An N atom (in FN; bonded to F, and to As and Ga of the surface) of reacted NF3 (split into FN (on As and Ga) and 2 × F (on Ga)) on bare GaAs(110) (coverage 0.74 per nm²) was studied in r2SCAN+rVV10 (remark: other products may be lower), where its nitrogen–fluorine bond length equals 1.41 Å, its adsorbate–surface N–As bond length equals 1.77 Å, its adsorbate–surface N–Ga bond length equals 2.02 Å and its height h above the top non-H atom of the adsorbate-free slab equals 0.4 Å.
Within r2SCAN+rVV10, an N atom (in FN; bonded to F, and to Si and Ge of the surface) of reacted NF3 (split into FN (on Ge and Si), F (on Si) and F (on Ge)) on bare Si0.5Ge0.5(100), with buckled dimers (p(2×2)) (coverage 0.82 per nm²) (remark: one random arrangement of the alloy; other products may be lower) is found to have a nitrogen–fluorine bond length of 1.48 Å, an adsorbate–surface N–Si bond length of 1.76 Å, an adsorbate–surface N–Ge bond length of 1.88 Å and a height h above the top non-H atom of the adsorbate-free slab of 0.4 Å.